First-principles data

monoclinic Pt3SeS5 (space group Cm), atomically thin sheet, 1L nanosheet by HSE06+D3 => theoretical smallest direct gap 2.561 eV, hole mass (harmonic mean over directions) 2.188 m_e
orthorhombic IrPTe (001) surface (space group Pbca), d_slab = 6.1 Å by DFT (LDA) => theoretical smallest direct gap 0.883 eV
cubic CdNaAs (110) surface (space group F-43m), d_slab = 9.2 Å by HISS => theoretical smallest direct gap 1.047 eV
orthorhombic SnCa2S4 (100) surface (space group Pbam), d_slab = 7.0 Å by DFT-PBEsol => theoretical smallest direct gap 1.146 eV
Hf2PtNiSi2 (space group R3m), (11-20) surface, 10.4 Å film by HSE12s => theoretical smallest direct gap 0.288 eV
trigonal RhKTe2 (10-10) surface (space group P-3m1), d_slab = 17.7 Å by hybrid DFT (HSE06) => theoretical smallest direct gap 1.035 eV
InAlPAs (space group Pmn21), (100) surface, 6.1 Å film by HSE06@PBE => theoretical smallest direct gap 1.293 eV
orthorhombic Sn2Ge3SeTe4 (100) surface (space group Imm2), d_slab = 8.4 Å by MS0 => theoretical smallest direct gap 0.310 eV
monoclinic ordered HgS0.6Se0.4 (100) surface (space group C2), d_slab = 14.2 Å by hybrid DFT (HSE06) => theoretical smallest direct gap 1.431 eV
scheelite-type MoBaO4 (space group I4_1/a) by hybrid DFT (HSE06) => theoretical smallest direct gap 5.733 eV; vs observed: optical gap 4.3 eV (scheelite, powder, solid-state synthesis at 900 C, crystallite size 154 nm, UV-Vis absorption)
monoclinic Al3InAsSb3 (010) surface (space group Cm), d_slab = 4.3 Å by DFT-PBEsol => theoretical smallest direct gap 1.588 eV
trigonal GaInSeTe (space group P3m1), atomically thin sheet, 1L nanosheet by HISS => theoretical smallest direct gap 1.465 eV